trigonal AlY3Mg2 (P-3m1, #164) was studied in HSE06, where its formation energy from the elements equals -0.28 eV atom⁻¹. rhombohedral LaCsTe2 (R3m, #160) (+1.2% uniaxial strain along [11-20]) was studied in SCAN, where its computed energy gap equals 2.06 eV. Si3C2 (Cm) (+0.8% biaxial strain in the (001) plane) was studied in PBEsol (remark: without LO-TO splitting), where its maximum zone-center phonon frequency (no LO-TO splitting) equals 970 cm^-1. Within DD-RSH-CAM, orthorhombic barium platinate (Cmcm, #63) (on the lattice of SrPtO3) is found to have a computed energy gap of 3.21 eV. Within DD-RSH-CAM, tetragonal SnAl4SiTe2 (I-4, #82) (on the lattice of Al4SnSiSe2) is found to have a computed energy gap of 1.23 eV. Within HSE06, tetragonal CuLa2LiO2Se2 (P-4m2, #115) (on the lattice of LiLa2CuO2S2) is found to have a computed Eg^dir of 3.115 eV. Within HSE06, cubic InCuAgSc (F-43m, #216) (+1% biaxial strain in the (001) plane) (remark: without LO-TO splitting) is found to have a maximum zone-center phonon frequency (no LO-TO splitting) of 214 cm^-1. K2GaCl5 (I4mm) was studied in BLYP, where its average ε∞ equals 2.432, its isotropically averaged refractive index n(λ → ∞) equals 1.559 and its birefringence (ne − no) equals -0.062. Within GW (G₀W₀@HSE06), AgZnGaS3 (Cm) is found to have a computed energy gap of 2.31 eV. monoclinic aluminum selenide (Cc, #9) (+2% biaxial strain in the (001) plane, other dimensions held) was studied in PBEsol, where its total energy per atom referenced to zero strain equals 3.905 meV atom⁻¹ and its ⟨σ∥⟩ (tension positive) equals 1.173 GPa. Within PBEsol, orthorhombic CdMg3O4 (Pmm2, #25) (remark: without LO-TO splitting) is found to have a maximum zone-center phonon frequency (no LO-TO splitting) of 587 cm^-1. Within HSE06, CoAuIn (Imma) is found to have a Debye temperature from elastic constants of 281.5 K.